Simulation summary

| Crystal | Space group | Case | Theory | Remark | Result |
|---|---|---|---|---|---|
| the gas-phase dissociative electron attachment e⁻ + InMe(NEtMe) → In(NEtMe)⁻ + CH3 | - | - | PBE0-D3(BJ)//ωB97X-D3(BJ) | not checked against measurements | thermochemical threshold at 0 K 0.60 eV |
| cubic RhAl (rhodium aluminide) | Pm-3m, #221 | freestanding 4 nm thick membrane with (110) surface orientation, made, 19 atomic layers, 300 K, current along [001], by projection on atomic spheres | r²SCAN | - | percentage of ballistic conductance due to states more than 75% localized within 5 Å of the surface 15 % |
| gaseous TaH4⁻ | - | triplet, anion of: tantalum tetrahydride | ωB97M-V//ωB97X-D3(BJ) | the singlet is spin-contaminated, so the true gap is probably about twice this | Eel(S = 0) − Eel(S = 1) 0.31 eV |
| 1T-TiS2 monolayer, free-standing, with adjacent upper-face and lower-face S vacancies at minimum separation and one Au atom | - | at the transition state for passing through | r2SCAN+rVV10 | - | perpendicular distance from the mid-plane of the sheet 0.14 Å; atoms-in-molecules (AIM) charge on Au -0.51 e; nearest-neighbour Au–Ti distance 2.46 Å; nearest-neighbour Au–S distance 2.59 Å; sheet deformation energy 0.69 eV |
| uncharged aqueous species [ZnCl(OH)(H2O)2] | - | tetrahedral, singlet | ωB97M-V/SMD//B3LYP-D4 with 12 explicit outer waters | - | sum of IAO charges on the outer-shell water molecules 0.08 e |
| an N dangling bond (backed by two Si) near the interface of Si2N2O on Si(001) | - | 0.9 Å into the amorphous Si2N2O from interface 1, total charge +1, reaction: among the atoms of N-H + H on an anion, a step that breaks Si-H, Si-Si, Si-H and N-H and forms Si-Si, Si-N and H-H | HSE | one path at one site in one model; a more direct path may be much lower; an end point may not be fully relaxed; more than one step, with one saddle converged; not checked against measurements | reverse barrier 0.88 eV |
| an isolated pair of neutral Al and Se atoms | - | lowest electronic state found, positive if the Se end is positive | scalar-relativistic r2SCAN | - | dipole moment at R = 1.2 Å -0.13 D; dipole moment at R = 1.3 Å -0.66 D; dipole moment at R = 1.4 Å -1.16 D; dipole moment at R = 1.5 Å -1.59 D; dipole moment at R = 1.6 Å -1.96 D; dipole moment at R = 1.8 Å -2.57 D |
| gaseous AlMe(NMe3) | - | name: methyl(trimethylamine)aluminium | ωB97M-V//ωB97X-D3(BJ) | - | aluminum 3s content of the orbital vacated by vertical electron removal 42 %; aluminum 3p content of the orbital vacated by vertical electron removal 29 %; carbon 2p content of the orbital vacated by vertical electron removal 15 %; fraction of the orbital vacated by vertical ionization not spanned by the occupied free-atom shells 4 %; RMS radius of the vertically ionized orbital 1.9 Å |
| aqueous cleavage of the Si-O bond of Si(OH)2-O in the ring Si(OH)2O(SiH2O) (a cluster model of strained SiO2) by acid hydrolysis with H3O⁺ | - | 3 further explicit waters, etchant at 1 mol/L, associative path | DLPNO-CCSD(T)/CBS//B3LYP-D4 plus ωB97M-V/SMD solvation | this method missed its lab check; probably too high, as the hydronium must stay beside the bond | Gibbs free energy of association of the separated reactants into the reactant complex at 25 °C 34.1 kJ/mol; relative Gibbs energy of TS1 (Si-O formation, 25 °C, separated reactants taken as zero) 51.1 kJ/mol; Gibbs energy change from the separated reactants to the first intermediate (adduct) at 25 °C 44.3 kJ/mol; G(TS2) − G(separated reactants) for H transfer at 25 °C 46.3 kJ/mol; second-intermediate free energy referenced to the free reactants (adduct, 25 °C) 42.5 kJ/mol; ΔG of TS3 vs. separated reactants (Si-O bond breaking, 3 H transfers, 25 °C) 54.5 kJ/mol |
| complexation of aqueous [Hf(OH)4(H2O)2] by H4SiO4 to form [Hf(H3SiO4)(OH)3(H2O)2] with loss of H2O | - | ligand, in any protonation state: silicate | LC-ωPBE-D3(BJ)/SMD//B3LYP-D4 with no outer waters | not checked against measurements, and ωB97M-V/SMD's mean absolute error on binding constants is 8.1 log units | log K at 25 °C 4.4 |
| pristine (-111) facet of m-HfO2 | - | surface Hf atom (bonded to 6 O, and to Cl of the adsorbate; 1.3 Å below the adsorbate-free surface's top heavy atom; one of 2 alike) beside reacted Cl2 (split into Cl (on O) and Cl (on Hf)), coverage 0.76 per nm² | PBEsol ΔSCF on r2SCAN+rVV10 geometries | its lab check passed, but had no case like this; other products may be lower; less sure for a transition metal in a compound | Hf 4f7/2 binding energy shift relative to the substrate peak 0.14 eV |
| the second transition state in the aqueous oxidation of the In-P bond of In(OH)2(H2O)-PH2 (a cluster model of InP) by H2O2 | - | 3 further explicit waters, etchant at 1 mol/L, multistep oxidation; at this point: 2 H transfers | ωB97M-V/SMD//B3LYP-D4 | - | In-P Wiberg bond order (bond to the leaving group) 0.67; charge of the central In in Knizia's intrinsic atomic orbital scheme 1.43 e; IAO charge on the leaving P 0.82 e |